[PBEsol on r²SCAN geometries] tantalum mononitride [P-62m, #189], potassium-for-tantalum substitution (K_Ta), most stable of the symmetry-inequivalent sites (remark: not checked against measurements; may not be converged with the cell's size): solution energy of K relative to bulk K and bulk Ta = 4.98 eV
[RPBE + transition-state theory with a kT/h prefactor] unsaturated bond on a Ga atom bonded to three N atoms, close to the interface of Al₂O₃ on Al₀.₂₅Ga₀.₇₅N(0001), 0.9 Å into the Al0.25Ga0.75N from interface 1, the Ga face, (0001), of Al0.25Ga0.75N against Al2O3, total charge 0, reaction: among the atoms of Ga-F + H2O, a step that breaks Ga-F, O-Al, Al-F and O-H and forms O-H, Al-O and Al-F (remark: one path at one site in one model; a more direct path may be much lower; not checked against measurements): log10(k_reverse [s⁻¹]) at 125 °C, incl. ZPE = -0.1, log10(k_reverse [s⁻¹]) at 400 °C, incl. ZPE = 5.5